First-principles data

According to PBEsol on HSE06 geometries, an aluminum-site vacancy (VAl) in α-aluminium oxide (No. 167) (charge -1, spin 1, about C1 symmetry, nucleus: Al with 6 O at 1.82 to 1.97 Å, 1.93 Å from the atom with the most spin) (remark: the isotropic part lacks core polarization) has an isotropic hyperfine parameter a for ²⁷Al of -8.56 MHz and an axial part b of the aluminum-27 hyperfine interaction (A∥ = A_iso + 2b) of 0.45 MHz. At the PBEsol on HSE06 geometries level, a vacancy of Al in wurtzite AlN (P63mc) (charge 0, spin 3/2, about C3v symmetry, nucleus: Al with 4 N at 1.87 to 1.89 Å, 1.88 Å from the atom with the most spin, mean of 3 alike) (remark: the isotropic part lacks core polarization) shows an isotropic hyperfine parameter a for ²⁷Al of -6.26 MHz and an axial part b of the aluminum-27 hyperfine interaction (A∥ = A_iso + 2b) of 0.40 MHz.